{"compound": "gas-phase reaction Pd(thd)2 → Pd(thd) + thd", "system": "thd: 2,2,6,6-tetramethyl-3,5-heptanedionato", "method": "ωB97M(2)//PBE0-D3(BJ)", "remark": "not checked against measurements", "bond dissociation enthalpy at 298 K [kJ/mol]": 377.8}
{"compound": "amorphous InGaZnO4 with 6.9 OH per nm²", "system": "surface Ga atom (bonded to 4 O; 2.5 Å below the surface's top heavy atom; one of 2 alike)", "method": "PBEsol ΔSCF on r²SCAN+rVV10 geometries", "remark": "its lab check passed, but had no case like this; one small patch, and a learned potential made the glass; the surface is metastable, as it has a lower form", "core-level Ga 2p3/2 binding-energy shift (relative to the substrate's own line) [eV]": 0.52}
{"compound": "amorphous multicomponent oxide with In, Ga and Zn cations in a mole ratio of 1:1:4", "system": "Zn atom (bonded to 4 O; 2.50 Å from the defect) at an O vacancy holding two H (charge +2; as one H on metal and a hydroxyl; the missing O was bonded to 1 In and 3 Zn; nearest metals Zn at 1.9 Å, Zn at 2.0 Å, Zn at 2.4 Å, In at 2.6 Å and Ga at 3.1 Å)", "method": "LAK on r²SCAN geometries", "remark": "such values missed their lab check; a learned potential made the glass", "quadrupole coupling C_Q of ⁶⁷Zn [MHz]": -20.2}
{"compound": "Si-terminated bare CoSi2(111) surface (outermost trilayer Si-Co-Si)", "system": "C atom (bonded to F and 2 C; one of 2 alike) of intact adsorbed hexafluorobutadiene, surface concentration Γ = 0.91 nm⁻²", "method": "RPBE ΔSCF on r²SCAN+rVV10 geometries", "remark": "its lab check passed, but had no case like this; at best metastable, as a reacted form is lower", "core-level C 1s binding energy (from the Fermi level, calibrated to one measured line) [eV]": 286.07}